DFT results

Crystal; Space group; Method; Remark; E_form [eV atom⁻¹]
YScBi2O6; R3; DFT-LDA; doubtful: it includes the strain energy of another functional's geometry; -2.50